Calculated properties

crystal, symmetry, system, method, remark, result
TiSi2, Fddd, "free-standing 1.24 nm thick (010) film, with a the shortest axis and c the longest, 18 atomic layers, both faces Si-terminated and cut 0.72 Å above the next Ti layer, 300 K, current along [100]", PBEsol on rescaled r2SCAN geometries, not checked against measurements, ballistic electrical conductance per unit width with a rigid -0.2 eV shift of the Fermi level 10.0 G₀/nm; ballistic electrical conductance per unit width with a rigid -0.1 eV shift of the Fermi level 9.74 G₀/nm; ballistic electrical conductance per unit width with a rigid +0.1 eV shift of the Fermi level 8.41 G₀/nm; ballistic electrical conductance per unit width with a rigid +0.2 eV shift of the Fermi level 6.66 G₀/nm
MoP, No. 187, "freestanding 0.84 nm (10-10) film, 6 atomic layers thick, inequivalent surfaces, P termination on top, current in the [0001] direction at 300 K", PBEsol on rescaled r2SCAN geometries, not checked against measurements, Sharvin conductance per unit width 8.67 G₀/nm; ballistic conductance per unit cross-sectional area 0.805 ×10¹⁵ S/m²; ballistic conductance per unit area relative to bulk 1.06; σ/σ_bulk (same constant τ) 0.565
NiAl, No. 221, "freestanding 1.07 nm (111) film, 13-atomic-layer slab, Al termination on both surfaces, ordered N overlayer adsorbed on the upper one at a coverage of 7.1 atoms/nm², 300 K, current ∥ [1-21]", r2SCAN meta-GGA, not checked against measurements, ballistic electrical conductance per unit width with a rigid -0.2 eV shift of the Fermi level 9.31 G₀/nm; ballistic electrical conductance per unit width with a rigid -0.1 eV shift of the Fermi level 9.24 G₀/nm; ballistic electrical conductance per unit width with a rigid +0.1 eV shift of the Fermi level 7.95 G₀/nm; ballistic electrical conductance per unit width with a rigid +0.2 eV shift of the Fermi level 7.41 G₀/nm
RhSi, No. 62, "freestanding 0.32 nm (001) film, [100] transport at 300 K, 4 atomic layers, two Si-terminated surfaces with an as-cut outer Si–Rh interlayer distance of 0.93 Å", r2SCAN meta-GGA, "not checked against measurements; the relaxation wasn't fully converged; magnetic here, unlike the bulk, perhaps spuriously; functionals differ widely on its moments", ballistic electrical conductance per unit width with a rigid -0.2 eV shift of the Fermi level 2.72 G₀/nm; ballistic electrical conductance per unit width with a rigid -0.1 eV shift of the Fermi level 2.49 G₀/nm; ballistic electrical conductance per unit width with a rigid +0.1 eV shift of the Fermi level 2.62 G₀/nm; ballistic electrical conductance per unit width with a rigid +0.2 eV shift of the Fermi level 2.88 G₀/nm
Ru, No. 194, "freestanding 2.35 nm (0001) film, 11 ML, T = 300 K, I ∥ [1-100]", RPBE on rescaled r2SCAN geometries, not checked against measurements, Sharvin conductance per unit width 44.6 G₀/nm; ballistic conductance per unit cross-sectional area 1.46 ×10¹⁵ S/m²; ballistic conductance per unit area relative to bulk 1.06; σ/σ_bulk (same constant τ) 0.924
Cu, No. 225, "freestanding 0.76 nm (110) film, 6-atomic-layer slab, ordered O adsorption on the top side at a coverage of 5.5 × 10¹⁴ atoms/cm², conduction along [1-10] at 300 K", r2SCAN meta-GGA, not checked against measurements, ballistic electrical conductance per unit width with a rigid -0.2 eV shift of the Fermi level 5.49 G₀/nm; ballistic electrical conductance per unit width with a rigid -0.1 eV shift of the Fermi level 7.22 G₀/nm; ballistic electrical conductance per unit width with a rigid +0.1 eV shift of the Fermi level 6.34 G₀/nm; ballistic electrical conductance per unit width with a rigid +0.2 eV shift of the Fermi level 6.51 G₀/nm
Pd2Si, No. 189, "freestanding 0.55 nm (0001) film, 3-atomic-layer slab, Pd/Si-terminated on both sides with an as-cut spacing of 1.75 Å to the next Pd/Si layer, transport along [11-20] at 300 K", r2SCAN meta-GGA, not checked against measurements, ballistic electrical conductance per unit width with a rigid -0.2 eV shift of the Fermi level 2.76 G₀/nm; ballistic electrical conductance per unit width with a rigid -0.1 eV shift of the Fermi level 3.54 G₀/nm; ballistic electrical conductance per unit width with a rigid +0.1 eV shift of the Fermi level 6.65 G₀/nm; ballistic electrical conductance per unit width with a rigid +0.2 eV shift of the Fermi level 6.42 G₀/nm
RuAl, No. 221, "freestanding 0.75 nm (100) film, 5-atomic-layer slab, Al termination on both surfaces, ordered F overlayer adsorbed on the upper one at a coverage of 5.6 atoms/nm², 300 K, current ∥ [010]", RPBE on rescaled r2SCAN geometries, not checked against measurements, Sharvin conductance per unit width 5.86 G₀/nm; ballistic conductance per unit cross-sectional area 0.601 ×10¹⁵ S/m²; ballistic conductance per unit area relative to bulk 0.485; σ/σ_bulk (same constant τ) 0.447; ballistic conductance normalized to the clean-film value in the same crystallographic direction 1.23
Nb, Im-3m, "free-standing 1.88 nm thick (110) film, 8 atomic layers, 300 K, current along [1-1-1]", PBEsol on rescaled r2SCAN geometries, not checked against measurements, Sharvin conductance per unit width 34.5 G₀/nm; ballistic conductance per unit cross-sectional area 1.44 ×10¹⁵ S/m²; ballistic conductance per unit area relative to bulk 0.751; σ/σ_bulk (same constant τ) 0.624
Pt, No. 225, "freestanding 4.98 nm (111) film, 22 ML, T = 300 K, I ∥ [10-1]", PBEsol + non-self-consistent spin-orbit coupling, not checked against measurements, Sharvin conductance per unit width 100 G₀/nm; ballistic conductance per unit cross-sectional area 1.56 ×10¹⁵ S/m²; ballistic conductance per unit area relative to bulk 0.887; σ/σ_bulk (same constant τ) 0.758
CoSi, No. 198, "freestanding 0.66 nm (100) film, 12 atomic layers, both surfaces Co/Si-terminated and cut 1.32 Å above the next Co/Si plane, T = 300 K, transport along the higher-conductivity in-plane <100> direction", r2SCAN meta-GGA, "not checked against measurements; magnetic here, unlike the bulk, perhaps spuriously; functionals differ widely on its moments", ballistic electrical conductance per unit width with a rigid -0.2 eV shift of the Fermi level 2.18 G₀/nm; ballistic electrical conductance per unit width with a rigid -0.1 eV shift of the Fermi level 2.53 G₀/nm; ballistic electrical conductance per unit width with a rigid +0.1 eV shift of the Fermi level 3.07 G₀/nm; ballistic electrical conductance per unit width with a rigid +0.2 eV shift of the Fermi level 3.88 G₀/nm
Ir, No. 225, "freestanding 0.67 nm (111) film, 3-atomic-layer slab, ordered H adsorption on the top side at a coverage of 7.8 × 10¹⁴ atoms/cm², conduction along [1-21] at 300 K", PBEsol + non-self-consistent spin-orbit coupling on rescaled r2SCAN geometries, not checked against measurements, Sharvin conductance per unit width 13.0 G₀/nm; ballistic conductance per unit cross-sectional area 1.52 ×10¹⁵ S/m²; ballistic conductance per unit area relative to bulk 0.793; σ/σ_bulk (same constant τ) 0.565; ballistic conductance normalized to the clean-film value in the same crystallographic direction 0.769
NiSi2, No. 225, "freestanding 2.87 nm (100) film, 21-atomic-layer slab, Si termination on both surfaces, 300 K, current ∥ [011]", RPBE on rescaled r2SCAN geometries, not checked against measurements, Sharvin conductance per unit width 22.7 G₀/nm; ballistic conductance per unit cross-sectional area 0.602 ×10¹⁵ S/m²; ballistic conductance per unit area relative to bulk 1.01; σ/σ_bulk (same constant τ) 0.953
TaN, No. 187, "freestanding 0.43 nm (0001) film, 3-atomic-layer slab, Ta termination on both surfaces, 300 K, current ∥ [11-20]", r2SCAN meta-GGA, "not checked against measurements; magnetic here, unlike the bulk, perhaps spuriously; functionals differ widely on its moments", ballistic electrical conductance per unit width with a rigid -0.2 eV shift of the Fermi level 8.74 G₀/nm; ballistic electrical conductance per unit width with a rigid -0.1 eV shift of the Fermi level 7.57 G₀/nm; ballistic electrical conductance per unit width with a rigid +0.1 eV shift of the Fermi level 6.04 G₀/nm; ballistic electrical conductance per unit width with a rigid +0.2 eV shift of the Fermi level 5.00 G₀/nm
NbAs, No. 109, "freestanding 1.21 nm (100) film, 7 ML, T = 300 K, I ∥ [001]", r2SCAN meta-GGA, "not checked against measurements; magnetic here, unlike the bulk, perhaps spuriously; functionals differ widely on its moments; very sensitive to the Fermi level", Sharvin conductance per unit width 1.47 G₀/nm; ballistic conductance per unit cross-sectional area 0.0936 ×10¹⁵ S/m²; ballistic conductance per unit area relative to bulk 4.51; σ/σ_bulk (same constant τ) 2.60; majority-spin ballistic conductance fraction G_maj/(G_maj + G_min) 59 %
Al3Ti, No. 139, "freestanding 1.93 nm (001) film, D022 structure, 9 atomic layers, both faces Al-terminated, 300 K, current along [110]", RPBE on rescaled r2SCAN geometries, not checked against measurements, ballistic electrical conductance per unit width with a rigid -0.2 eV shift of the Fermi level 9.51 G₀/nm; ballistic electrical conductance per unit width with a rigid -0.1 eV shift of the Fermi level 8.82 G₀/nm; ballistic electrical conductance per unit width with a rigid +0.1 eV shift of the Fermi level 8.46 G₀/nm; ballistic electrical conductance per unit width with a rigid +0.2 eV shift of the Fermi level 9.07 G₀/nm
Rh, No. 225, "freestanding 0.66 nm (111) film, 3-atomic-layer slab, ordered H adsorption on the top side at a coverage of 8 × 10¹⁴ atoms/cm², conduction along [1-21] at 300 K", r2SCAN meta-GGA, "not checked against measurements; magnetic here, unlike the bulk, perhaps spuriously; functionals differ widely on its moments", Sharvin conductance per unit width 14.1 G₀/nm; ballistic conductance per unit cross-sectional area 1.65 ×10¹⁵ S/m²; ballistic conductance per unit area relative to bulk 0.717; σ/σ_bulk (same constant τ) 0.532; majority-spin ballistic conductance fraction G_maj/(G_maj + G_min) 44 %; ballistic conductance normalized to the clean-film value in the same crystallographic direction 0.820
CuAl2, No. 140, "freestanding 0.57 nm (110) film, ordered fluorine adsorption at 4.9 atoms/nm² on the upper face of a slab of 5 atomic planes, each side ending in Al initially 1.35 Å from the Al plane beneath, conduction along [1-1-1] at 300 K", r2SCAN meta-GGA, not checked against measurements, ballistic electrical conductance per unit width with a rigid -0.2 eV shift of the Fermi level 4.02 G₀/nm; ballistic electrical conductance per unit width with a rigid -0.1 eV shift of the Fermi level 4.43 G₀/nm; ballistic electrical conductance per unit width with a rigid +0.1 eV shift of the Fermi level 4.82 G₀/nm; ballistic electrical conductance per unit width with a rigid +0.2 eV shift of the Fermi level 4.01 G₀/nm
PtAl, No. 198, "freestanding 1.03 nm (110) film, 18 atomic layers, Al termination top and bottom, bulk-truncated d_12 = 0.65 Å to the mixed Al/Pt layer, 300 K, I ∥ [001]", PBEsol on rescaled r2SCAN geometries, not checked against measurements, ballistic electrical conductance per unit width with a rigid -0.2 eV shift of the Fermi level 5.76 G₀/nm; ballistic electrical conductance per unit width with a rigid -0.1 eV shift of the Fermi level 5.39 G₀/nm; ballistic electrical conductance per unit width with a rigid +0.1 eV shift of the Fermi level 4.93 G₀/nm; ballistic electrical conductance per unit width with a rigid +0.2 eV shift of the Fermi level 4.93 G₀/nm
NiSi, No. 62, "freestanding 0.67 nm (010) film, 4-atomic-layer slab, ordered N adsorption on the top side at a coverage of 3.5 × 10¹⁴ atoms/cm², conduction along [001] at 300 K", RPBE on rescaled r2SCAN geometries, not checked against measurements, Sharvin conductance per unit width 2.79 G₀/nm; ballistic conductance per unit cross-sectional area 0.319 ×10¹⁵ S/m²; ballistic conductance per unit area relative to bulk 0.651; σ/σ_bulk (same constant τ) 0.320; ballistic conductance normalized to the clean-film value in the same crystallographic direction 0.699
WC, P-6m2, "free-standing 2.41 nm thick (0001) film, 17 atomic layers, both faces W-terminated, 300 K, current along [1-100]", r2SCAN meta-GGA, not checked against measurements, Sharvin conductance per unit width 9.50 G₀/nm; ballistic conductance per unit cross-sectional area 0.305 ×10¹⁵ S/m²; ballistic conductance per unit area relative to bulk 1.15; σ/σ_bulk (same constant τ) 1.14
CoSi2, No. 225, "freestanding 0.82 nm (111) film, 8 atomic planes thick, silicon outermost on each side, initially 1.53 Å from the silicon plane beneath, conduction along [10-1] at 300 K", r2SCAN meta-GGA, not checked against measurements, Sharvin conductance per unit width 6.22 G₀/nm; ballistic conductance per unit cross-sectional area 0.589 ×10¹⁵ S/m²; ballistic conductance per unit area relative to bulk 0.738; σ/σ_bulk (same constant τ) 0.694
Au, No. 225, "freestanding 1.19 nm (111) film, 5 ML, T = 300 K, I ∥ [1-21]", r2SCAN meta-GGA, not checked against measurements, ballistic electrical conductance per unit width with a rigid -0.2 eV shift of the Fermi level 12.9 G₀/nm; ballistic electrical conductance per unit width with a rigid -0.1 eV shift of the Fermi level 13.1 G₀/nm; ballistic electrical conductance per unit width with a rigid +0.1 eV shift of the Fermi level 13.2 G₀/nm; ballistic electrical conductance per unit width with a rigid +0.2 eV shift of the Fermi level 13.2 G₀/nm
WSi2, No. 139, "freestanding 0.91 nm (110) film, 4 ML, T = 300 K, I ∥ [1-10]", PBEsol on rescaled r2SCAN geometries, not checked against measurements, Sharvin conductance per unit width 6.83 G₀/nm; ballistic conductance per unit cross-sectional area 0.583 ×10¹⁵ S/m²; ballistic conductance per unit area relative to bulk 4.24; σ/σ_bulk (same constant τ) 2.79